Calculated properties

A (112̄0)-oriented surface of PbSiGe₂ in R3m, rhombohedral (film thickness 6.2 Å) was studied in PBEsol, where its mean nearest-neighbour (NN) spacing equals 2.529 Å, its extent of the slab's atomic coordinates along the surface normal equals 5.095 Å and its shortest interatomic distance equals 2.430 Å.
Within PBE+D3(BJ), a (001)-oriented surface of BiSb in P2/m, monoclinic (film thickness 19.2 Å) (remark: doubtful: it includes the strain energy of another functional's geometry) is found to have a surface formation energy of 0.53 J/m^2.
Within PBEsol, Pb2SeTe in R-3m is found to have a lattice parameter a of 4.427 Å, a cell parameter along the c axis of 21.67 Å, a mass density of 8.411 g/cc, a mean nearest-neighbour (NN) spacing of 3.097 Å and a shortest interatomic distance of 3.062 Å.
An In substitutional on Hg (In_Hg) in Cu₃HgC in R3̄m, rhombohedral (site fraction 1/7) was studied in PBE, where its lattice parameter a equals 5.672 Å, its cell parameter along the c axis equals 6.963 Å, its average nearest-neighbor distance at the 12-coordinate dopant site equals 2.847 Å and its per-atom volume change ΔV/V0 equals 0.390 %.